Computed values

AuPd2Mn (P4/mmm) by r2SCAN => Fermi-level density of states g(E_F) in the presence of SOC 0.33 per eV per atom
LiCe2Ir4Si3 (P-4m2) by r2SCAN => Fermi-level density of states g(E_F) in the presence of SOC 0.95 per eV per atom
Ir2Ni6Mn (P-1) by r2SCAN => Fermi-level density of states g(E_F) in the presence of SOC 1.00 per eV per atom, SOC-corrected cohesive energy 4.89 eV atom⁻¹
ZnAgTe2 (I-42d) by r2SCAN+rVV10 => Fermi-level density of states g(E_F) in the presence of SOC 0.61 per eV per atom
Ru5ZrHf4 (P4/mmm) by r2SCAN => Fermi-level density of states g(E_F) in the presence of SOC 0.18 per eV per atom, SOC-corrected cohesive energy 6.86 eV atom⁻¹
BaSnTe2F (P4/nmm) by r2SCAN+rVV10 => Fermi-level density of states g(E_F) in the presence of SOC 0.45 per eV per atom
V2RuTe6 (C2/c) by r2SCAN+rVV10 => Fermi-level density of states g(E_F) in the presence of SOC 0.29 per eV per atom
Hf5N4 (R-3m) by r2SCAN => Fermi-level density of states g(E_F) in the presence of SOC 0.46 per eV per atom, SOC-corrected cohesive energy 7.15 eV atom⁻¹
HfTi3Zn2 (P4/mmm) by r2SCAN => Fermi-level density of states g(E_F) in the presence of SOC 0.83 per eV per atom, SOC-corrected cohesive energy 3.95 eV atom⁻¹
IrNi5Te12 (C2/m) by r2SCAN+rVV10 => Fermi-level density of states g(E_F) in the presence of SOC 0.45 per eV per atom
SrAu2InAl (P4/nmm) by r2SCAN => Fermi-level density of states g(E_F) in the presence of SOC 0.42 per eV per atom
Ir5NiNb2 (Amm2) by r2SCAN => Fermi-level density of states g(E_F) in the presence of SOC 0.52 per eV per atom, SOC-corrected cohesive energy 6.75 eV atom⁻¹